First-principles data

| crystal | system | theory | remark | result |
|---|---|---|---|---|
| monoclinic hafnium oxide | O-site F neighboring Hf-site La, charge -2, on the O site with 3 Hf at 2.04 to 2.14 Å, atom: Hf with 1 F at 2.07 Å and 6 O at 2.11 to 2.29 Å, 2.1 Å from the defect | HSE06 ΔSCF on r2SCAN geometries | such values missed their lab check, which had only other elements; the frozen core may make Hf's shifts 10 to 20% too large | Hf 4f BE shift vs. pristine crystal -1.49 eV |
| m-HfO2(001) on a-SiO2 | Hf atom (bonded to 6 O at 1.92 to 2.22 Å; 4.0 Å from the defect's centre; 1.7 Å into the monoclinic HfO2 from the interface) at interstitial H (charge +1; 0.5 Å into the amorphous SiO2 from the interface) in a stack | r2SCAN ΔSCF on HSE06 geometries | atoms' shifts narrowly missed their lab check; one small model of the interface; the frozen core made Hf's shifts 21% too large in test molecules | Hf 4f core-level shift (CLS) referenced to the mean binding energy within the m-HfO2 in the absence of the defect -0.01 eV |